Computed values

Within r2SCAN+D3(BJ), TiHfSe4 (P-3m1, trigonal) (uniaxial [11-20] strain of +2%) is found to have a mean atomic volume of 23.8 Å³ per atom.

NiPt3Ge2Si2 (Pm, monoclinic) (-0.8% isotropic strain within the (010) plane) was studied in SevenNet-0 (machine-learned potential), where its strain energy equals 0.546 meV atom⁻¹ and its mean in-plane stress (negative in compression) equals -0.700 GPa.